Calculated properties

r²SCAN run on orthorhombic SrCuO2 (space group Cmcm) finished: lowest plasma energy Ep over electric-field directions = 0.21 eV, solar absorption efficiency of a flat surface = 65 %, −Re(ε)/Im(ε) at a wavelength of 633 nm = 0.00, reflectance (633 nm) = 39 %, visible light transmittance of a film 10 nm thick = 92 %
GGA-PBEsol run on W5SiB2 (space group I4/mcm), wavelength: 633, thickness: 10 finished: lowest plasma energy Ep over electric-field directions = 5.09 eV, intermediate principal plasma energy normalized to the largest = 0.97, reflectance (633 nm) = 67 %, −Re(ε)/Im(ε) at a wavelength of 633 nm = 0.57, lightness in CIE L*a*b* colour space = 82, a* (CIE 1976 L*a*b*) = 3
r2SCAN+rVV10 run on monoclinic YCI (space group C2/m) finished: lowest plasma energy Ep over electric-field directions = 0.58 eV, solar absorption efficiency of a flat surface = 61 %, −Re(ε)/Im(ε) at a wavelength of 633 nm = 0.00, reflectance (633 nm) = 33 %, variation of reflectance R with polarisation at 633 nm = 62 points, visible light transmittance of a film 10 nm thick = 87 %
r²SCAN run on orthorhombic Hf4CN3 (space group Cmmm) finished: lowest plasma energy Ep over electric-field directions = 6.53 eV, solar absorption efficiency of a flat surface = 19 %, −Re(ε)/Im(ε) at a wavelength of 800 nm = 5.87, reflectance (800 nm) = 94 %, visible light transmittance of a film 10 nm thick = 70 %, variation of reflectance R with polarisation at 800 nm = 3 points
r²SCAN run on cubic SrTl (space group Pm-3m), wavelength: 633, thickness: 10 finished: lowest plasma energy Ep over electric-field directions = 5.92 eV, lowest plasmon energy = 7.26 eV, spectral width of the transparent region above the lowest plasmon frequency = 0.00 eV, reflectance (633 nm) = 71 %, −Re(ε)/Im(ε) at a wavelength of 633 nm = 1.18, lightness in CIE L*a*b* colour space = 82
GGA-PBEsol run on rhombohedral KTiO2 (space group R-3m), wavelength: 633, thickness: 10 finished: lowest plasma energy Ep over electric-field directions = 1.01 eV, spectral width of the transparent region above the lowest plasmon frequency = 1.17 eV, reflectance (633 nm) = 36 %, −Re(ε)/Im(ε) at a wavelength of 633 nm = 0.00, lightness in CIE L*a*b* colour space = 43, a* (CIE 1976 L*a*b*) = 27
r²SCAN run on BaCu2Ga (space group R-3m) finished: lowest plasma energy Ep over electric-field directions = 2.27 eV, solar absorption efficiency of a flat surface = 40 %, −Re(ε)/Im(ε) at a wavelength of 555 nm = 0.88, reflectance (555 nm) = 61 %, visible light transmittance of a film 10 nm thick = 45 %, variation of reflectance R with polarisation at 555 nm = 27 points
r²SCAN run on fluorite-type CuAl2 (space group Fm-3m) finished: lowest plasma energy Ep over electric-field directions = 8.18 eV, solar absorption efficiency of a flat surface = 29 %, −Re(ε)/Im(ε) at a wavelength of 555 nm = 0.00, reflectance (555 nm) = 32 %, visible light transmittance of a film 10 nm thick = 45 %, variation of reflectance R with polarisation at 555 nm = 0 points
r²SCAN run on Ba3N (space group P63/mcm), wavelength: 633, thickness: 10 finished: lowest plasma energy Ep over electric-field directions = 2.23 eV, −Re(ε)/Im(ε) at a wavelength of 633 nm = 0.00, width of the spectral range with hyperbolic behavior = 0.00 eV
GGA-PBEsol run on orthorhombic ZrSiP (space group Pnma), wavelength: 633, thickness: 10 finished: lowest plasma energy Ep over electric-field directions = 3.35 eV, reflectance (633 nm) = 50 %, −Re(ε)/Im(ε) at a wavelength of 633 nm = 0.00, lightness in CIE L*a*b* colour space = 76, a* (CIE 1976 L*a*b*) = 1, yellowness (b*) = 1
r2SCAN+rVV10 run on rhombohedral Sc2OCl2 (space group R-3m) finished: lowest plasma energy Ep over electric-field directions = 0.02 eV, solar absorption efficiency of a flat surface = 80 %, −Re(ε)/Im(ε) at a wavelength of 633 nm = 0.00, reflectance (633 nm) = 22 %
GGA-PBE run on PdAuAl4 (space group P4/mmm), wavelength: 633, thickness: 10 finished: lowest plasma energy Ep over electric-field directions = 7.75 eV, spectral width of the transparent region above the lowest plasmon frequency = 0.00 eV, reflectance (633 nm) = 76 %, −Re(ε)/Im(ε) at a wavelength of 633 nm = 2.15, lightness in CIE L*a*b* colour space = 71, a* (CIE 1976 L*a*b*) = 35
GGA-PBEsol run on MgPdCd (space group P4/nmm), wavelength: 800, thickness: 10 finished: lowest plasma energy Ep over electric-field directions = 5.90 eV, intermediate principal plasma energy normalized to the largest = 0.83, reflectance (800 nm) = 84 %, −Re(ε)/Im(ε) at a wavelength of 800 nm = 2.06, lightness in CIE L*a*b* colour space = 88, a* (CIE 1976 L*a*b*) = 1
GGA-PBEsol run on AcBiTe (space group I4/mmm), wavelength: 555, thickness: 200 finished: lowest plasma energy Ep over electric-field directions = 1.62 eV, intermediate principal plasma energy normalized to the largest = 1, reflectance (555 nm) = 31 %, −Re(ε)/Im(ε) at a wavelength of 555 nm = 0.00, lightness in CIE L*a*b* colour space = 62, a* (CIE 1976 L*a*b*) = -6
r²SCAN run on tetragonal Li2ZnIn2 (space group I4_1/amd) finished: lowest plasma energy Ep over electric-field directions = 5.65 eV, solar absorption efficiency of a flat surface = 28 %, −Re(ε)/Im(ε) at a wavelength of 250 nm = 1.54, reflectance (250 nm) = 68 %, visible light transmittance of a film 10 nm thick = 67 %, variation of reflectance R with polarisation at 250 nm = 0 points
r2SCAN+rVV10 run on trigonal PbZrBr2 (space group P-3m1) finished: lowest plasma energy Ep over electric-field directions = 0.01 eV, solar absorption efficiency of a flat surface = 50 %, −Re(ε)/Im(ε) at a wavelength of 1550 nm = 2.11, reflectance (1550 nm) = 72 %, variation of reflectance R with polarisation at 1550 nm = 56 points
GGA-PBEsol run on Li2MgCd2Ga (space group Pmma), wavelength: 250, thickness: 10 finished: lowest plasma energy Ep over electric-field directions = 6.13 eV, intermediate principal plasma energy normalized to the largest = 0.90, reflectance (250 nm) = 71 %, −Re(ε)/Im(ε) at a wavelength of 250 nm = 2.10, lightness in CIE L*a*b* colour space = 91, a* (CIE 1976 L*a*b*) = 0.00
GGA-PBEsol run on Sn2Sb12P7 (space group P-3), wavelength: 633, thickness: 10 finished: lowest plasma energy Ep over electric-field directions = 4.07 eV, intermediate principal plasma energy normalized to the largest = 1, reflectance (633 nm) = 78 %, −Re(ε)/Im(ε) at a wavelength of 633 nm = 0.94, lightness in CIE L*a*b* colour space = 90, a* (CIE 1976 L*a*b*) = 0.00
r2SCAN+rVV10 run on orthorhombic ThAlH (space group Cmcm), wavelength: 633, thickness: 10 finished: lowest plasma energy Ep over electric-field directions = 2.68 eV, reflectance (633 nm) = 55 %, −Re(ε)/Im(ε) at a wavelength of 633 nm = 0.01, lightness in CIE L*a*b* colour space = 80, a* (CIE 1976 L*a*b*) = -2, yellowness (b*) = -3
r²SCAN run on tetragonal LiMgIn2 (space group P4/mmm), wavelength: 225, thickness: 10 finished: lowest plasma energy Ep over electric-field directions = 7.20 eV, intermediate principal plasma energy normalized to the largest = 1, reflectance (225 nm) = 80 %, −Re(ε)/Im(ε) at a wavelength of 225 nm = 3.44, lightness in CIE L*a*b* colour space = 85, a* (CIE 1976 L*a*b*) = 7
r2SCAN+rVV10 run on trigonal SrHf2N3 (space group P-3m1) finished: lowest plasma energy Ep over electric-field directions = 4.23 eV, solar absorption efficiency of a flat surface = 47 %, −Re(ε)/Im(ε) at a wavelength of 633 nm = 0.17, reflectance (633 nm) = 26 %, variation of reflectance R with polarisation at 633 nm = 40 points
GGA-PBEsol run on hexagonal SrCuSi (space group P-6m2), wavelength: 555, thickness: 10 finished: lowest plasma energy Ep over electric-field directions = 1.81 eV, intermediate principal plasma energy normalized to the largest = 1, spectral width of the transparent region above the lowest plasmon frequency = 0.00 eV, reflectance (555 nm) = 69 %, −Re(ε)/Im(ε) at a wavelength of 555 nm = 0.78, lightness in CIE L*a*b* colour space = 86
GGA-PBE run on tetragonal CaIr2Si2 (space group I4/mmm), wavelength: 633, thickness: 10 finished: lowest plasma energy Ep over electric-field directions = 4.04 eV, lowest plasmon energy = 19.25 eV, −Re(ε)/Im(ε) at a wavelength of 633 nm = 0.00, lightness in CIE L*a*b* colour space = 74, width of the spectral range with hyperbolic behavior = 0.00 eV
r²SCAN run on orthorhombic GaThN (space group Cmcm), wavelength: 1064, thickness: 10 finished: lowest plasma energy Ep over electric-field directions = 0.88 eV, intermediate principal plasma energy normalized to the largest = 0.97, spectral width of the transparent region above the lowest plasmon frequency = 0.00 eV, reflectance (1064 nm) = 62 %, −Re(ε)/Im(ε) at a wavelength of 1064 nm = 0.54, lightness in CIE L*a*b* colour space = 63
GGA-PBEsol run on ScCoNiSi2 (space group I-4m2), wavelength: 633, thickness: 10 finished: lowest plasma energy Ep over electric-field directions = 2.80 eV, intermediate principal plasma energy normalized to the largest = 0.68
r2SCAN+rVV10 run on CuAg3Al9 (space group I4mm), wavelength: 633, thickness: 10 finished: lowest plasma energy Ep over electric-field directions = 4.36 eV
r²SCAN run on rutile-type tantalum(IV) oxide finished: lowest plasma energy Ep over electric-field directions = 2.98 eV, solar absorption efficiency of a flat surface = 53 %, visible light transmittance of a film 200 nm thick = 5 %
r2SCAN+rVV10 run on TiSiN2F (space group R3m) finished: lowest plasma energy Ep over electric-field directions = 0.13 eV, solar absorption efficiency of a flat surface = 68 %, −Re(ε)/Im(ε) at a wavelength of 633 nm = 0.00, reflectance (633 nm) = 6 %
GGA-PBEsol run on tetragonal BaPd2Al2 (space group I4/mmm), wavelength: 633, thickness: 10 finished: lowest plasma energy Ep over electric-field directions = 3.53 eV, reflectance (633 nm) = 75 %, −Re(ε)/Im(ε) at a wavelength of 633 nm = 1.31, lightness in CIE L*a*b* colour space = 87, a* (CIE 1976 L*a*b*) = -5, yellowness (b*) = 20
GGA-PBEsol run on tetragonal LiCa2CuSb4 (space group P-4m2), wavelength: 633, thickness: 10 finished: lowest plasma energy Ep over electric-field directions = 2.92 eV, spectral width of the transparent region above the lowest plasmon frequency = 0.00 eV, reflectance (633 nm) = 63 %, −Re(ε)/Im(ε) at a wavelength of 633 nm = 1.20, lightness in CIE L*a*b* colour space = 75, a* (CIE 1976 L*a*b*) = 9
GGA-PBEsol run on CaHf2N3 (space group P63/mmc), wavelength: 633, thickness: 10 finished: lowest plasma energy Ep over electric-field directions = 3.38 eV, reflectance (633 nm) = 28 %, −Re(ε)/Im(ε) at a wavelength of 633 nm = 0.00, lightness in CIE L*a*b* colour space = 47, a* (CIE 1976 L*a*b*) = 24, yellowness (b*) = -14
GGA-PBEsol run on cubic LiSnSb (space group F-43m), wavelength: 250, thickness: 10 finished: lowest plasma energy Ep over electric-field directions = 2.11 eV, intermediate principal plasma energy normalized to the largest = 1, spectral width of the transparent region above the lowest plasmon frequency = 0.00 eV, reflectance (250 nm) = 39 %, −Re(ε)/Im(ε) at a wavelength of 250 nm = 0.00, lightness in CIE L*a*b* colour space = 96